Calculated properties

Formula & Case & Theory & Remark & Isotropic ²⁷Al hyperfine coupling a [MHz] & Axial ²⁷Al hyperfine coupling b (A∥ = a + 2b) [MHz] \\
\hline
AlN & sulfur–titanium complex (S$_\text{N}$–Ti$_\text{Al}$), charge +1, spin 1/2, about Cs symmetry, nucleus: Al with 4 N at 1.86 to 1.91 Å, 3.26 Å from the atom with the most spin, mean of 2 alike & r²SCAN on HSE06 geometries & the isotropic part lacks core polarization & 5.77 & 0.78 \\